First-principles data

am-Al<sub>2</sub>O<sub>3</sub> with a surface OH concentration of 7.2 per nm², C atom (in a molecule with no bond to the surface; bonded to H and 2 C; one of 2 alike) of intact adsorbed thiophene, coverage 0.90 × 10¹⁴ cm⁻² by r2SCAN ΔSCF on r2SCAN+rVV10 geometries (remark: not checked against measurements; one small patch, and a learned potential made the glass; the surface is metastable, as it has a lower form; a bond of the surface opens) => core-level C 1s binding-energy shift (relative to C bonded to H and 2 C in gaseous thiophene) -0.84 eV, initial-state part of the C 1s shift (relative to C bonded to H and 2 C in gaseous thiophene) 0.02 eV, final-state (screening) part of the C 1s shift (relative to C bonded to H and 2 C in gaseous thiophene) -0.86 eV
Ru(0001) with a quarter monolayer of atomic oxygen adsorbed at hcp hollows in a (2×2) arrangement, C atom (bonded to 2 H, C and S) of intact adsorbed EtSH, coverage 0.99 × 10¹⁴ cm⁻² by RPBE ΔSCF on r2SCAN+rVV10 geometries (remark: not checked against measurements) => core-level C 1s binding-energy shift (relative to C bonded to 2 H, C and S in gaseous EtSH, after adding the adsorbate-free surface's work function) -1.54 eV
bare RuAl(110), C atom (in C11H22HfN3; bonded to 2 C and Hf, and to Al and Ru of the surface) of reacted HfCp(NMe2)3 (split into C11H22HfN3 (on Al and Ru) and H (on Ru)), coverage 1.00 per nm² by RPBE ΔSCF on r2SCAN+rVV10 geometries (remark: not checked against measurements; other products may be lower) => core-level C 1s binding-energy shift (relative to C bonded to H, 2 C and Hf in gaseous HfCp(NMe2)3, after adding the adsorbate-free surface's work function) -1.50 eV
clean (-111) face of ZrO<sub>2</sub> in the monoclinic phase, C atom (in C4F4; bonded to 2 C and F) of reacted hexafluorobutadiene (split into C4F4 (on O and Zr) and 2 × F (on Zr)), coverage 0.75 × 10¹⁴ cm⁻² by r2SCAN ΔSCF on r2SCAN+rVV10 geometries (remark: not checked against measurements; other products may be lower) => core-level C 1s binding-energy shift (relative to C bonded to 2 C and F in gaseous C4F6) -1.76 eV, initial-state part of the C 1s shift (relative to C bonded to 2 C and F in gaseous C4F6) -0.02 eV, final-state (screening) part of the C 1s shift (relative to C bonded to 2 C and F in gaseous C4F6) -1.74 eV
am-SiO<sub>2</sub> with a surface OH concentration of 4.1 per nm², C atom (in C8H20HfO4; bonded to 3 H and C; C-C 1.51 Å) of reacted Hf(OEt)4 (split into C6H15HfO3 (on O) and C2H5O (on Si)), coverage 0.34 × 10¹⁴ cm⁻² by PBEsol ΔSCF on r2SCAN+rVV10 geometries (remark: not checked against measurements; one small patch, and a learned potential made the glass; the surface is metastable, as it has a lower form; other products may be lower) => core-level C 1s binding-energy shift (relative to C bonded to 3 H and C in gaseous Hf(OEt)4) 0.35 eV
bare NiSi(010), in the setting Pnma, whose b is the shortest axis, C atom (bonded to 3 H and Si; one of 3 alike) of intact adsorbed SiMe3(NMe2), coverage 0.89 per nm² by RPBE ΔSCF on r2SCAN+rVV10 geometries (remark: not checked against measurements; the thin slab distorts; the surface is metastable, as it has a lower form) => core-level C 1s binding-energy shift (relative to C bonded to 3 H and Si in gaseous SiMe3(NMe2), after adding the adsorbate-free surface's work function) -0.56 eV
clean c-TaN(100) with a distorted structure, C atom (in C5H7O; bonded to O and 2 C) of reacted acetylacetone (enol) (split into C5H7O (on Ta) and OH (on Ta)), coverage 0.65 × 10¹⁴ cm⁻² by r2SCAN ΔSCF on r2SCAN+rVV10 geometries (remark: not checked against measurements; the thin slab distorts; the surface is metastable, as it has a lower form; the slab is probably too thin, so it may be 0.4 eV off; other products may be lower) => core-level C 1s binding-energy shift (relative to C bonded to O and 2 C in gaseous Hacac, 1.25, 1.43 and 1.50 Å from its heavy neighbours, after adding the adsorbate-free surface's work function) -4.47 eV, initial-state part of the C 1s shift (relative to C bonded to O and 2 C in gaseous Hacac, 1.25, 1.43 and 1.50 Å from its heavy neighbours, after adding the adsorbate-free surface's work function) -0.32 eV, final-state (screening) part of the C 1s shift (relative to C bonded to O and 2 C in gaseous Hacac, 1.25, 1.43 and 1.50 Å from its heavy neighbours, after adding the adsorbate-free surface's work function) -4.15 eV
clean β-Si<sub>3</sub>N<sub>4</sub>(0001) slab, C atom (bonded to 3 H and C) of intact adsorbed acetic acid, coverage 0.67 × 10¹⁴ cm⁻² by PBEsol ΔSCF on r2SCAN+rVV10 geometries (remark: not checked against measurements; the surface is metastable, as it has a lower form; at best metastable, as a reacted form is lower) => core-level C 1s binding-energy shift (relative to C bonded to 3 H and C in gaseous AcOH) -1.18 eV